Calculations on a neutral Cu interstitial in CuF3 (Im-3) (32-atom cell) with PBEsol yield an average DOS within approximately ±0.4 eV of the Fermi level of 0.486 states/eV per atom.
With BEEF-vdW, we obtain for a neutral native Br interstitial in ruthenium(III) bromide (P63/mcm) (24-atom cell) an average DOS within approximately ±0.4 eV of the Fermi level of 0.624 states/eV per atom.
With HSE06, we obtain for TiRuRhAl (F-43m) an average DOS within approximately ±0.4 eV of the Fermi level of 0.034 states/eV per atom.
Calculations on Zr2PtAu3 (P4mm) with optB88-vdW yield an average DOS within approximately ±0.4 eV of the Fermi level of 0.429 states/eV per atom.
With r²SCAN, we obtain for a substitutional Zr impurity at the Ta site in TaAl2 (Pnma) (1 in 8) an average DOS within approximately ±0.4 eV of the Fermi level of 0.356 states/eV per atom.
Calculations on CoNi3Cu4 (Fmm2) with r²SCAN yield an average DOS within approximately ±0.4 eV of the Fermi level of 0.874 states/eV per atom, a spin polarisation near the Fermi level of -59.15 %, a largest atomic spin magnetic moment of 2.020 Bohr magnetons and a mixing energy relative to NiCu and CoCu in the Pmma structure of 8.442 meV/atom.
With MS-PBEl, we obtain for a neutral missing Ta atom (next to 1 S and 5 Se) in Hf3Ta2S2Se8 (Cm) (30-atom cell) an average DOS within approximately ±0.4 eV of the Fermi level of 0.252 states/eV per atom.
With r²SCAN, we obtain for Ti6CuNi (P4/mmm) an average DOS within approximately ±0.4 eV of the Fermi level of 1.097 states/eV per atom and a mixing energy relative to Ti3Cu and Ti3Ni in the P4/mmm structure of 11.50 meV/atom.
With AM05, we obtain for a substitutional N impurity at the C site in Hf2Ru6C (Fm-3m) (1 in 4) an average DOS within approximately ±0.4 eV of the Fermi level of 1.017 states/eV per atom.
With r²SCAN+rVV10, we obtain for a substitutional Bi impurity at the Sn site in ScFe2SnO6 (R3) (1 in 4) an average DOS within approximately ±0.4 eV of the Fermi level of 0.338 states/eV per atom, a spin polarisation near the Fermi level of 2.48 %, a total spin moment per cell of 0.459 Bohr magnetons and a largest atomic spin magnetic moment of 3.907 Bohr magnetons.
With HISS, we obtain for Ge2Si2C (Cm) an average DOS within approximately ±0.4 eV of the Fermi level of 0.007 states/eV per atom.
Calculations on a neutral missing C atom (site 2 of 4) in TaNb6MoC4 (P3m1) (48-atom cell) with r²SCAN yield an average DOS within approximately ±0.4 eV of the Fermi level of 0.470 states/eV per atom.